First-principles data

GaN, doped with 10^15 cm⁻³ Mg and 10^19 cm⁻³ In, grown at 900 °C with anion share 1 and 10^0 bar of hydrogen, annealed at 900 °C by r²SCAN (remark: hydrogen from H2 or its compound with the anion, whichever gives it the lower chemical potential) → position of the Fermi level at 300 K 0.298 eV, acceptor ionization energy 0.218 eV
crystal of GeO₂ with gallium doping of 10^19.3 per cm³, thermally annealed at 375 °C following 1300 °C growth at anion share 0.9 under hydrogen at 10^−0.5 bar by r²SCAN (remark: hydrogen from H2 or its compound with the anion, whichever gives it the lower chemical potential) → position of the Fermi level at 300 K 0.0544 eV, acceptor ionization energy 0.112 eV, log10 of the compensating charge concentration in cm⁻³ 13.59, log10 of the solid solubility limit in atoms/cm³ 20.59, chemical potential excess over saturation -0.861 eV